DFT results

Li2VF6 (P42/mnm)
functional: r2SCAN+U
V–F nearest-neighbor distance: 1.81 Å
Li–F nearest-neighbor distance: 1.97 Å